{"formula": "SiO2 on Si0.75Ge0.25(110) pseudomorphic to Si", "case": "Si dangling bond (backed by three Si, a centre of the Pb family) near the interface, 0.9 Å into the Si0.75Ge0.25 from interface 1, total charge 0, reaction: Si• + HF → Si-F + H", "xc": "RPBE", "remark": "one path at one site in one model; not checked against measurements", "reaction energy referenced to isolated reactants, with the products fully separated [eV]": 0.55}
{"formula": "α-cristobalite SiO2(101) with 4.9 single silanols per nm²", "case": "reaction O-Ni(dmamp)* + H2O → O-Ni(OH)* + Hdmamp (co-reactant's ligand exchange; following O-H* + Ni(dmamp)2 → O-Ni(dmamp)* + Hdmamp; the grafted Ni is bonded to one O and one OH of the surface; dmamp = 1-dimethylamino-2-methyl-2-propoxo), 1.63 nm² cell", "xc": "rev-vdW-DF2//r2SCAN+rVV10", "remark": "r2SCAN+rVV10 missed its lab check on barriers; a lower path may exist; a spin crossing wasn't calculated; the reference surface isn't in its lowest form; the reference surface relaxed to a lower form", "activation energy from the adsorbed state [eV]": 0.38, "activation energy of the reverse reaction starting from the adsorbed products [eV]": 0.14, "overall barrier height, largest energy difference between any state and a later, higher one, counting desorption [eV]": 2.12}
{"formula": "aqueous [Ca(C2H5O7P2)(H2O)6]⁻", "case": "distorted capped trigonal prismatic, singlet, ligand bound by 1 phosphoryl O, protonated at alcohol O and phosphoryl O; ligand, in any protonation state: 1-hydroxyethane-1,1-diphosphonate", "xc": "B3LYP-D4/C-PCM with no outer waters", "Ca–O bond length to the phosphoryl donor [Å]": 2.274, "min. Ca–water bond length [Å]": 2.439, "longest Ca–water bond distance [Å]": 2.474}
{"formula": "hydroxylated wurtzite ZnO(0001), with 5.6 bridging OH per nm²", "case": "surface Zn atom (bonded to 4 O; 1.3 Å below the adsorbate-free surface's top heavy atom; one of 2 alike) beside the adsorbed product of the step O-SnMe3* + H2O → O-SnMe2(OH)* + CH4 (earlier: SnMe4 binds at O-H and loses Me as CH4), coverage 0.92 per nm²", "xc": "r2SCAN ΔSCF on r2SCAN+rVV10 geometries", "remark": "its lab check passed, but had no case like this; the slab has an unscreened polarization field; the product may have lower forms", "final-state component of the Zn 2p3/2 CLS (referenced to the substrate line) [eV]": 0.10}
{"formula": "hydroxylated monoclinic HfO2(-111) slab carrying 2.3 bridging and 2.3 terminal OH groups per square nanometer", "case": "band of the Hf-O stretch of OH bonded to two Hf (one mode per cell) at the reacting site before the step O-H* + O-MoO2Cl* → (O)2MoO2* + HCl (earlier: MoO2Cl2 binds at O-H and loses Cl as HCl), 1.3 nm² cell", "xc": "rev-vdW-DF2", "remark": "such values missed their lab check in r2SCAN+rVV10; other bonds also changed, which the equation doesn't show; less sure, as it couples to atoms that were held", "harmonic normal-mode frequency [1/cm]": 490}
{"formula": "single Cr atom adsorbed on Ag(100)", "xc": "transition-state theory on PBEsol with r2SCAN+rVV10's prefactor", "remark": "the same calculation in r2SCAN+rVV10 missed its lab check on barriers; the prefactor is assumed, and may be tenfold off", "exchange frequency per pathway with a surface atom at 25 °C [s⁻¹]": 24, "exchange frequency per pathway with a surface atom at 100 °C [s⁻¹]": 4200, "exchange frequency per pathway with a surface atom at 250 °C [s⁻¹]": 1.5e+06, "exchange frequency per pathway with a surface atom at 400 °C [s⁻¹]": 3.9e+07}
{"formula": "polar orthorhombic (Pca21) HfO2 with Ca on 6.25% of the cation sites and Nb on 12.5% of the cation sites", "case": "stress-free, one quasi-random Hf26Nb4Ca2O64 cell, single domain, axis 1 the long one and 3 along the polarization as counted from fluorite", "xc": "r2SCAN+rVV10", "remark": "not checked against measurements; linear only in small strains", "piezoelectric strain coefficient d33 [pm/V]": -2.2, "piezoelectric strain coefficient d31 [pm/V]": -3.0, "piezoelectric strain coefficient d32 [pm/V]": -2.0, "piezoelectric strain coefficient d15 [pm/V]": -1.0, "piezoelectric strain coefficient d24 [pm/V]": 16.6, "effective piezoelectric coefficient d33,f of a clamped film along c [pm/V]": -3.83}
{"formula": "MoO2(acac)2 adsorbed on Mo(110) precovered with 9.1 CO per nm²", "case": "1.75 nm² cell, acac: acetylacetonate", "xc": "r2SCAN+rVV10//rev-vdW-DF2", "remark": "the same calculation in rev-vdW-DF2 missed its lab check on clean surfaces", "E_ads (negative if bound) [eV]": -4.39}
{"formula": "hydroxylated MgO(111) surface (13.1 bridging OH per nm²) after substitution of 6.6 OH per nm² with Br", "case": "0.92 nm² cell", "xc": "r2SCAN+rVV10", "remark": "a rebuilt layer, which a real surface needn't reach", "mean Bader charge on the unmodified surface, lifted Mg bonded to 4 added Br [e]": 1.75, "post-modification mean Bader charge, lifted surface Mg bonded to 4 added Br [e]": 1.69}
{"formula": "4H-SiC", "sg": "P63mc", "case": "nearest-neighbor P_C–O_i pair, 4H polytype, charge 0, spin 1/2, on the quasi-cubic site of C, about C1 symmetry, nucleus: C with 4 Si at 1.84 to 1.89 Å, 1.87 Å from the atom with the most spin", "xc": "PBEsol on HSE06 geometries", "remark": "this charge is never the stable one; probably depends on the cell's size; sensitive to the k-mesh", "N↑ − N↓ in the atom's Voronoi cell [electrons]": 0.021}
{"formula": "third transition state in the aqueous cleavage of the Ti-N bond of Ti(OH)3-NHTi(OH)3 (a cluster model of the oxidised surface of a nitride of Ti) by HF2⁻", "case": "3 further explicit waters, etchant at 1 mol/L, a path on which the metal first binds the new group; at this point: Ti-N breaks", "xc": "ωB97M-V/SMD//B3LYP-D4", "Wiberg bond order between the central Ti and the leaving N": 0.04}
{"formula": "oxygen vacancy in amorphous indium–magnesium–zinc oxide (In:Mg:Zn atomic ratio 3:1:2)", "case": "mean over sites", "xc": "HISS + transition-state theory with r2SCAN prefactors", "remark": "a learned potential made the glass; not checked against measurements", "common logarithm of the vacancy jump frequency in s⁻¹ over the lowest barrier, charge state +2, at 100 °C": 2.2, "common logarithm of the vacancy jump frequency in s⁻¹ over the lowest barrier, charge state +2, at 250 °C": 5.3, "common logarithm of the vacancy jump frequency in s⁻¹ over the lowest barrier, charge state +2, at 400 °C": 7.0}
{"formula": "hexagonal Ru", "sg": "P63/mmc", "case": "foreign W atom on the (0001) crystal face, unreconstructed, with the B step (close-packed, with a triangular microfacet), on the vicinal (01-19) surface with terraces 10.5 Å wide on average, between A and B steps in turn, one W per 8.1 Å of step, with W attached to the step as an adatom", "xc": "PBEsol", "remark": "converged only to about 0.04 eV", "work-function shift Δφ with respect to the clean surface [eV]": -0.09}
{"formula": "wurtzite AlN", "sg": "P63mc", "case": "nearest-neighbor Zr_Al–V_N pair, charge 0, spin 1, about Cs symmetry, nucleus: N with 4 Al at 1.87 to 1.91 Å, 3.56 Å from the atom with the most spin, mean of 2 alike", "xc": "HSE06", "¹⁴N HFC principal value A_ii (lowest in magnitude) [MHz]": 7.59, "¹⁴N A-tensor eigenvalue of intermediate magnitude [MHz]": 7.61, "largest-magnitude principal value of the ¹⁴N hyperfine tensor [MHz]": 11.8, "core contribution to A_iso(¹⁴N) [MHz]": -1.18}
{"formula": "GaAs(110) with one OH on each top Ga and one H on each top As, with adsorbed BCl3", "case": "coverage 0.74 per nm², intact", "xc": "r2SCAN+rVV10", "remark": "not checked against measurements; the surface is metastable, as it has a lower form; at best metastable, as a reacted form is lower in r2SCAN+rVV10", "adsorption energy E_ads (negative = exothermic) [eV]": -1.77}
{"formula": "gas-phase ligand exchange Pt(CH3)3Cp + SiH3N(CH3)2 → Pt(N(CH3)2)(CH3)2Cp + SiH3CH3", "xc": "transition-state theory with Eckart tunneling on ωB97M-V//ωB97X-D3(BJ)", "remark": "not checked against measurements", "log10 rate constant (cm3 molecule-1 s-1, 100 °C, high-P limit)": -43.4, "log10 rate constant (cm3 molecule-1 s-1, 200 °C, high-P limit)": -37.9, "log10 rate constant (cm3 molecule-1 s-1, 300 °C, high-P limit)": -34.2, "log10 rate constant (cm3 molecule-1 s-1, 400 °C, high-P limit)": -31.6}
{"formula": "CpRh(C2H4)2/purge/O3/purge/H2/purge recipe for thermal ALD of Rh on Rh(100)", "case": "doses: 10 Pa for 2 s then 100 Pa for 10 s then 100 Pa for 10 s, with 5 s purges", "xc": "a mean-field microkinetic model on rev-vdW-DF2 (worse than guessing on published processes)", "remark": "this model missed its lab check; the precursor already loosens a ligand as it lands; the model has no sink for the precursor's carbon, so any that stays limits growth; saturation is unsure, as dense layers rebuild the surface; no growth of Rh, with solid C favoured; that may be false, as this functional puts deposition too far uphill", "net Rh GPC at 100 °C [atoms/nm²]": 0.00}
{"formula": "single Hf_N substitution 4.3 Å below the (100) surface of TiN", "case": "Hf relaxes off the site", "xc": "rev-vdW-DF2", "remark": "this method missed its lab check on pure metals", "E_sub(Hf_N), references solid Hf and gaseous NH3 − 3/2 H2 [eV]": 11.29}
{"formula": "hexagonal TaSi2", "sg": "P6222", "case": "Sb diffusion via vacancies, on Si's site, paired with a vacancy of Si", "xc": "PBEsol on r2SCAN geometries", "remark": "the same calculation in r2SCAN missed its lab check", "extrinsic diffusion activation energy (fixed vacancy concentration) [eV]": 0.56}
{"formula": "bilayer of H-MoSTe (Te-Mo-S from the bottom) on H-MoSTe (S-Mo-Te from the bottom) sliding from AbA BaB to AbA CbC stacking", "case": "sites lettered from the bottom, anions in capitals", "xc": "r2SCAN+rVV10", "remark": "not checked against measurements", "peak interfacial shear stress for layers sliding out of the AbA BaB configuration [MPa]": 747}
{"formula": "a-In2O3", "case": "O atom (bonded to 3 In; 2.84 Å from the defect) at an O vacancy holding two H (charge 0; as two H on metals; the missing O was bonded to 4 In; nearest metals In at 2.0 Å, In at 2.2 Å, In at 2.3 Å, In at 2.4 Å and In at 3.3 Å)", "xc": "LAK on r2SCAN geometries", "remark": "such values missed their lab check; a learned potential made the glass", "C_Q (e²qQ/h) of ¹⁷O [MHz]": 4.50}
{"formula": "SiH4 adsorbed on Si-terminated C54-TiSi2(111) precovered with 3.9 (Cp) per nm²", "case": "1.82 nm² cell", "xc": "rev-vdW-DF2", "remark": "the layer has a lower arrangement that the search missed", "net charge of the adsorbed species by Bader analysis [e]": 0.00, "adsorption-induced work function shift Δφ [eV]": 0.01, "wavenumber of the stiffest harmonic adsorbate mode [1/cm]": 2190}
{"formula": "O vacancy close to the o-HfO2(100)/a-SiO2 heterointerface", "case": "0.3 Å into the orthorhombic HfO2 from interface 1, at a site bonded to 2 Hf + 1 Si", "xc": "HSE06", "remark": "one site in one model; this method missed its lab check", "isotropic Si-29 hyperfine coupling constant of the atom with the largest spin density, charge state -1 [MHz]": 9.9}
{"formula": "substitutional C on the Si site near the Al2O3/4H-SiC(0001) interface", "case": "3.4 Å into the 4H-SiC from interface 1, the Si face, (0001), of 4H-SiC against Al2O3, at a site bonded to 4 C", "xc": "TASK", "remark": "one site in one model; shallow levels aren't counted", "lowest-energy charge state throughout the 4H-SiC gap [e]": 0.00}